Calculated properties

| Crystal | Symmetry | Theory | Remark | Result |
|---|---|---|---|---|
| CrMnNi2 | I-4m2 | r²SCAN | - | 3d-projected electron count per Cr site in the occupied bands 5.1; occupied Cr 3d band center relative to the Fermi level -2.31 eV; 3d-projected electron count per Mn site in the occupied bands 5.7; occupied Mn 3d band center relative to the Fermi level -2.76 eV; 3d-projected electron count per Ni site in the occupied bands 8.8; occupied Ni 3d band center relative to the Fermi level -2.12 eV |
| CrMnO24P6Ti3 | P1 | HSE | - | calculated electronic band gap 1.66 eV |
| Sr2Zn4Sn3Bi | P-4m2 | r²SCAN | - | unscreened Drude plasma frequency ħω_p 4.60 eV; lowest unscreened intraband plasma energy over electric-field directions 1.30 eV; first (lowest) plasmon energy 12.02 eV; solar-weighted absorptance of an optically thick sample 42 %; luminous transmittance T_lum for a 10 nm thin film 16 %; spectral width of the hyperbolic regime 0.40 eV |
| As2BaCu2Sr | P-3m1 | r²SCAN | - | Cu–As nearest-neighbor distance 2.48 Å; Sr–Cu nearest-neighbor distance 3.26 Å; Ba–As nearest-neighbor distance 3.40 Å |
| BaPrCuTe3 | Cmcm | r²SCAN+rVV10 | 4f levels left out | energy above the ground-state hull 0.0 meV atom⁻¹; volumetric mass density 6.17 g cm⁻³; formation energy per atom including spin-orbit coupling -1.465 eV/atom |
| GeHgSe | C2/m | r²SCAN+rVV10 | - | N(EF) 0.11 per eV per atom |
| BaFP | Cmcm | r²SCAN | - | N(EF) 0.20 per eV per atom |
| NaTi2Cl6 | C2/m | r²SCAN+U | - | average electron effective mass 7.60 m_e |